r²SCAN run on YTeF (Pnma, no. 62), on the lattice of YSeF finished: frequency of the highest optical mode at Γ in the computed cell = 477.4 cm⁻¹
HSE06 run on La2TeSeHF (Imm2, no. 44) finished: frequency of the highest optical mode at Γ in the computed cell = 960.7 cm⁻¹, mixing energy relative to La2TeSeH2 and La2TeSeF2 in the P-6m2 structure = 5.008 meV atom⁻¹
PET-OMAD-S (machine-learned potential) run on CdSe (C2/m, no. 12) finished: frequency of the highest optical mode at Γ in the computed cell = 156.6 cm⁻¹
GGA-PBEsol run on BaCaH2N2 (I41md, no. 109) finished: frequency of the highest optical mode at Γ in the computed cell = 3257 cm⁻¹
PET-OMat-S+D3(BJ) (machine-learned potential) run on LiScI4 (P2/m, no. 10) finished: frequency of the highest optical mode at Γ in the computed cell = 282.0 cm⁻¹
GGA-PBEsol run on La3ScS (Pm-3m, no. 221) finished: frequency of the highest optical mode at Γ in the computed cell = 340.0 cm⁻¹
GGA-PBEsol run on BaSrAlGa3O8 (P3, no. 143) finished: frequency of the highest optical mode at Γ in the computed cell = 871.9 cm⁻¹
GGA-PBEsol run on NaLa2TaS3O3 (Pc) finished: frequency of the highest optical mode at Γ in the computed cell = 638.7 cm⁻¹
HSE06 run on YGaO2S (P4mm, no. 99) finished: frequency of the highest optical mode at Γ in the computed cell = 666.2 cm⁻¹
rVV10 run on HPbSI (C2/m, no. 12) finished: frequency of the highest optical mode at Γ in the computed cell = 2544 cm⁻¹
PET-OMat-S (machine-learned potential) run on LaFeC (P4/nmm, no. 129) finished: frequency of the highest optical mode at Γ in the computed cell = 542.2 cm⁻¹
HSE06 run on In2AlGaP3As (Cm, no. 8) finished: frequency of the highest optical mode at Γ in the computed cell = 401.1 cm⁻¹, mixing energy relative to In2Ga2P3As and In2Al2P3As in the Cmm2 structure = 0.819 meV atom⁻¹
r²SCAN run on CsIS3 (R3m) finished: frequency of the highest optical mode at Γ in the computed cell = 361.6 cm⁻¹
MACE-MPA-0 (machine-learned potential) run on YTiSi (P4/nmm, no. 129) finished: frequency of the highest optical mode at Γ in the computed cell = 286.6 cm⁻¹
r²SCAN run on Sc2Sn2O7 (C2/m, no. 12) finished: frequency of the highest optical mode at Γ in the computed cell = 969.2 cm⁻¹
r2SCAN+D3(BJ)-ATM run on Ba2ZnCd3O6 (C2, no. 5) finished: frequency of the highest optical mode at Γ in the computed cell = 564.7 cm⁻¹
GGA-PBEsol run on CsCl-type NH4Cl (P-43m, no. 215) finished: frequency of the highest optical mode at Γ in the computed cell = 3076 cm⁻¹
r²SCAN run on ZrTi3Ag4In4 (P-43m, no. 215) finished: frequency of the highest optical mode at Γ in the computed cell = 213.8 cm⁻¹, mixing energy relative to ZrAgIn and TiAgIn in the F-43m structure = 8.024 meV atom⁻¹
GGA-PBEsol run on InSnSb (F-43m, no. 216) finished: frequency of the highest optical mode at Γ in the computed cell = 109.6 cm⁻¹
HSE06 run on BeZnSnSiAs4 (I-4, no. 82) finished: frequency of the highest optical mode at Γ in the computed cell = 493.2 cm⁻¹, mixing energy relative to Be2SnSiAs4 and Zn2SnSiAs4 in the I-4 structure = 22.39 meV atom⁻¹
SevenNet-l3i5+D3(BJ) (machine-learned potential) run on Ba2MgAlBO6 (R3m, no. 160) finished: frequency of the highest optical mode at Γ in the computed cell = 1094 cm⁻¹
PET-MAD-S 1.6 (machine-learned potential) run on K2GeAs2 (Ibam, no. 72) finished: frequency of the highest optical mode at Γ in the computed cell = 271.7 cm⁻¹
PET-MAD-S 1.6 (machine-learned potential) run on Li3AgAu2At6 (P31m) finished: frequency of the highest optical mode at Γ in the computed cell = 266.9 cm⁻¹, mixing energy relative to LiAgAt2 and LiAuAt2 in the P3m1 structure = -0.680 meV atom⁻¹
PET-MAD-S 1.6 (machine-learned potential) run on AuAgInSn3 (Pmm2, no. 25) finished: frequency of the highest optical mode at Γ in the computed cell = 139.9 cm⁻¹, mixing energy relative to AuAgIn4 and AuAgSn4 in the P4/mmm structure = -5.102 meV atom⁻¹
SevenNet-0+D3(BJ) (machine-learned potential) run on SrZn2Cl4F2 (C2/m) finished: frequency of the highest optical mode at Γ in the computed cell = 389.9 cm⁻¹
r²SCAN run on Si2Se2SO (C2, no. 5) finished: frequency of the highest optical mode at Γ in the computed cell = 1015 cm⁻¹, mixing energy relative to Si2S3O and Si2Se3O in the C2 structure = 0.202 meV atom⁻¹
r²SCAN run on ordered Ge0.25Si0.75 (P2/m, no. 10) finished: frequency of the highest optical mode at Γ in the computed cell = 503.2 cm⁻¹
GGA-PBEsol run on CsRb3Sb2F10 (Amm2, no. 38) finished: frequency of the highest optical mode at Γ in the computed cell = 527.7 cm⁻¹, mixing energy relative to Rb2SbF5 and Cs2SbF5 in the Cmcm structure = 4.317 meV atom⁻¹
HSE06+D3 run on Li2TeI4Br2 (C2) finished: frequency of the highest optical mode at Γ in the computed cell = 256.8 cm⁻¹, mixing energy relative to Li2TeI6 and Li2TeBr6 in the P-31m structure = 4.895 meV atom⁻¹
HSE06 run on ZnPtO3 (R3c) finished: frequency of the highest optical mode at Γ in the computed cell = 692.1 cm⁻¹
r²SCAN run on RbAuF4 (Immm) finished: frequency of the highest optical mode at Γ in the computed cell = 589.0 cm⁻¹
r2SCAN+D3(BJ) run on TiSeHI (Cm, no. 8) finished: frequency of the highest optical mode at Γ in the computed cell = 957.4 cm⁻¹